First-principles data

YHfCu4 in P4/mmm, no. 123, (1 1 0) surface, thickness t = 9.4 Å; PET-OMAD-S (machine-learned potential); specific surface energy 1.25 J m-2
CaRuCuSi2 in I-4m2, no. 119, (1 0 0) surface, thickness t = 11.9 Å; DFT-HSE06 (remark: doubtful: it includes the strain energy of another functional's geometry); specific surface energy 1.47 J m-2
HfZrAg in P4/mmm, no. 123, (1 1 0) surface, thickness t = 9.0 Å; MS-B86bl (remark: doubtful: it includes the strain energy of another functional's geometry); specific surface energy 1.85 J m-2
barium thioaluminate in I422, no. 97, (1 0 0) surface, thickness t = 15.3 Å; HSEsol+SOC (remark: doubtful: it includes the strain energy of another functional's geometry); specific surface energy 0.26 J m-2
ScAgGe in P-6m2, no. 187, (11-20) surface, thickness t = 8.6 Å; vdW-DF-cx (remark: doubtful: it includes the strain energy of another functional's geometry); specific surface energy 1.54 J m-2
WTi2SiC4 in P3m1, no. 156, (11-20) surface, thickness t = 4.8 Å; DFT-PBEsol; specific surface energy 2.04 J m-2
AlNbCN in P3m1, no. 156, (11-20) surface, thickness t = 8.1 Å; DFT-HSE06 (remark: doubtful: it includes the strain energy of another functional's geometry); specific surface energy 1.49 J m-2
Zn2OSe in I-42d, no. 122, (1 1 0) surface, thickness t = 7.2 Å; PBEsol+D3(BJ) (remark: doubtful: it includes the strain energy of another functional's geometry); specific surface energy 0.98 J m-2